Simulation summary

Task: estimate the DFT-r2SCAN result for Sc3Ru3GaGe2 (P-62m).
Answer: shear modulus of elasticity 85.6 GPa, elastic modulus (E) 217 GPa, transverse contraction ratio 0.27, mass density 7.49 g/cm^3, K 157 GPa and universal anisotropy factor AU 0.21

Task: estimate the DFT-r2SCAN result for SrAu3Al3 (P21/m).
Answer: CIE L* 81, CIE 1976 a* coordinate 6, yellowness (b*) 6 and chroma (C*ab) 8

Q: What does DFT-r2SCAN give for InAgLa6 (No. 139)?
A: The imaginary part of the dielectric constant due to interband transitions at 0.5 eV is 83, the imaginary part of the dielectric constant due to interband transitions at 0.75 eV is 72, the imaginary part of the dielectric constant due to interband transitions at 1 eV is 51, the imaginary part of the dielectric constant due to interband transitions at 1.25 eV is 45, the imaginary part of the dielectric constant due to interband transitions at 1.5 eV is 36 and the imaginary part of the dielectric constant due to interband transitions at 2 eV is 23.

Task: estimate the DFT-r2SCAN result for Ga3Zn8Ca3 (No. 71).
Answer: resistivity–mean free path product along the worst axis 20.6 ×10⁻¹⁶ Ω m²

Q: What does r2SCAN+rVV10 give for C12H24Br8Fe3N24 (No. 147)?
A: The me* is 37.00 m_e.

Q: What does DFT-r2SCAN give for Sr2YRhO6 (P21/c)?
A: The elastic modulus c44 is 60.7 GPa, the elastic modulus c55 is 53.3 GPa, the elastic modulus c66 is 77.7 GPa, the elastic modulus c15 is -4.5 GPa, the elastic modulus c25 is 0.1 GPa and the elastic modulus c35 is 2.1 GPa.

Task: estimate the r2SCAN+U result for MnSiO3 (No. 88).
Answer: effective mass of holes in the a–b plane 38 m_e and hole effective mass along c 47 m_e

Q: What does r2SCAN+U+rVV10 give for CuFeI4 (I-4)?
A: The absolute value of the spin moment μS at the Fe site (SOC included) is 3.75 μB.

Task: estimate the DFT-r2SCAN result for Ag3HfBr2F6 (C2/m).
Answer: electric field gradient Vzz at Hf 12.6 ×10²¹ V/m², (Vxx − Vyy)/Vzz at the Hf site 0.23, Hf NQCC (absolute value) 1029 MHz, Hf NQR frequency ν_NQR (highest line) 219 MHz, electric field gradient Vzz at Br 24.8 ×10²¹ V/m² and (Vxx − Vyy)/Vzz at the Br site 0.42

Q: What does DFT-r2SCAN give for SrTh(BO3)2 (R-3)?
A: The electric field gradient Vzz at Sr is -3.98 ×10²¹ V/m², the (Vxx − Vyy)/Vzz at the Sr site is 0.00, the Sr NQCC (absolute value) is 29.4 MHz, the Sr NQR frequency ν_NQR (highest line) is 4.90 MHz, the electric field gradient Vzz at Th is -28.0 ×10²¹ V/m² and the (Vxx − Vyy)/Vzz at the Th site is 0.00.

Task: estimate the r2SCAN+U result for NiTi3V2P6O24 (No. 146).
Answer: elastic modulus c15 -1.7 GPa

Task: estimate the DFT-r2SCAN result for UNF (No. 129).
Answer: in-plane (ab) electron effective mass 4.8 m_e

Task: estimate the DFT-r2SCAN result for Ca3Cu2Sn3 (C2/m).
Answer: average Bader charge of Ca 1.35 e, average Bader charge of Cu -0.57 e and average Bader charge of Sn -0.97 e

Task: estimate the r2SCAN+rVV10 result for C13H11NOS (P21).
Answer: effective mass of holes in the b direction 4.1 m_e and m* of holes at 4° from the a-axis 23 m_e

Q: What does DFT-r2SCAN give for Pt2Ca2AsP (No. 26)?
A: The optical dielectric constant (real part, 633 nm) is 9.2 and the optical dielectric constant (imaginary part, 633 nm) is 21.

Task: estimate the DFT-r2SCAN result for Sr(BH4)2 (Pbcn).
Answer: elastic modulus c44 9.9 GPa, elastic modulus c55 7.3 GPa and elastic modulus c66 4.4 GPa